| Compound | Space group | System | Theory | Substitution energy E_sub [eV] |
|---|---|---|---|---|
| TaNb4VN6 | R3 | Ti substituting for V, 1 in 4 | DFT-r2SCAN | -1.35 |